Simulation summary

Formula & Symmetry & System & Method & Remark & Result & experiment \\
\hline
beta-tin nitride & - & point defect Ga$_{\mathrm{Sn}}$, 1-in-12 replacement & DFT-r2SCAN & doubtful & calculated widest gap near the Fermi level 0.403 eV & undoped Sn3N4 (γ, spinel, Fd-3m): band gap = 1.55 eV \\
2H-gallium antimonide & - & (10$\bar{1}$0) slab, slab thickness = 7.5 Å & DFT-PBEsol & - & mean distance to the nearest neighbour 2.613 Å; distance between the film's outermost nuclei 5.584 Å; shortest distance between two atoms 2.580 Å & - \\
B19 AuTi & - & (1 1 0) slab, slab thickness = 3.6 Å & DFT-r2SCAN & - & density of states within about 0.2 eV of the Fermi level 0.788 states/eV per atom; spin polarisation near the Fermi level 32.90 %; largest spin moment on one atom 1.226 μB & - \\
ordered CdS$_{0.8}$Se$_{0.2}$ & Imm2 & (1 0 0) slab, slab thickness = 8.3 Å & DFT-r2SCAN & - & surface energy 0.43 J/m2 & - \\